Computed values

r²SCAN run on O8TaTi3 [P2], (010) facet, outermost layer 2 O, subsurface Ti, from the bulk band edges finished: EA = 4.0 eV
r²SCAN run on baryte (BaO4S), (100) facet, outermost layer O (out of 3 O), subsurface S, 2 O (out of 3 O), BaO, BaO and 3 O, from the bulk band edges finished: EA = 1.7 eV
r2SCAN with HSE06 band edges run on MgO8Zn7 [P3m1], Zn_Mg defect, optimal growth conditions for forming the defect finished: defect formation energy at mid-gap = -0.10 eV
r2SCAN+rVV10 run on Cu2Cd0.1Zn0.9GeTe4 [I-42m], random alloy finished: alloy mixing energy E_mix = 0.5 meV atom⁻¹, symmetric Margules parameter W = 0.041 eV per shared site, density = 6.02 g/cm3, unit-cell volume increase over the Vegard value = 0.0 %
r2SCAN+U+rVV10 run on monoclinic CoC2O4·2H2O, (100) facet, outermost layer H, subsurface O, from the bulk band edges finished: EA = 2.6 eV
r2SCAN with HSE06 band edges run on Al3BC3 [P63cm], Mg_Al defect, Wyckoff position 6c at (0.35, 0, 0.89), growth conditions giving the defect its lowest formation energy (remark: further charges may be stable) finished: defect formation energy at mid-gap = 1.03 eV
HSE06 run on Al2Ca3O6 [I4/mmm], La_Ca defect, reduced coordinates (0, 0, 0.18), position 4e finished: (1+/0) thermodynamic transition level above the valence band edge = 3.60 eV, (1+/0) thermodynamic transition level below the conduction band edge = 0.60 eV, (0/1-) thermodynamic transition level above the valence band edge = 3.96 eV, (0/1-) thermodynamic transition level below the conduction band edge = 0.24 eV
r2SCAN+rVV10 run on HfNiTe2 [Cmce] finished: overall nucleus-to-nucleus thickness of the 2D sheet = 4.67 Å, bulk interlayer spacing = 7.38 Å, minimum interlayer atom–atom distance = 3.97 Å
HSE06 run on hexagonal La2O3 [P-3m1], Ge_La–V_La pair (remark: the host may rearrange around Ge_La–v_La(0); Ge_La–v_La can rearrange into a lower defect) finished: defect magnetic moment μ in the q = 0 state = 0 Bohr magnetons
HSE06 run on MgSe8Zn7 [F-43m], Se_i defect (remark: further charges may be stable) finished: (2+/0) thermodynamic transition level above the valence band edge = 0.31 eV, (2+/0) thermodynamic transition level below the conduction band edge = 2.18 eV
r2SCAN+rVV10 run on SeTeZn2 [I-42d] finished: V/N = 25 Å^3/atom
r2SCAN+rVV10 with HSE06 band edges run on WMo3S8 [P-6m2], S vacancy, site 2h at 1/3 2/3 0.44 finished: (0/1-) thermodynamic transition level above the valence band edge = 0.94 eV, (0/1-) thermodynamic transition level below the conduction band edge = 0.46 eV
HSE06 run on rutile SnO2 [P42/mnm], Ta on Sn's site next to a vacancy of Sn (remark: Ta_Sn–v_Sn can rearrange into a lower defect; shallow levels aren't counted) finished: most negative thermodynamically stable charge state = -3 e
r2SCAN with HSE06 band edges run on Ag2Se3Si [P21/c], As_Se defect, Wyckoff site 4e at 0.34, 0.18, 0.02, growth conditions giving the lowest defect formation energy finished: defect formation energy at mid-gap = 0.74 eV
HSE06 run on Cd3S2Se [Fdd2], Se_i defect (remark: further charges may be stable) finished: (2+/0) thermodynamic transition level above the valence band edge = 0.50 eV, (2+/0) thermodynamic transition level below the conduction band edge = 1.40 eV
r2SCAN+rVV10 run on KRe2O4F7 [P2/c] finished: V/N = 14 Å^3/atom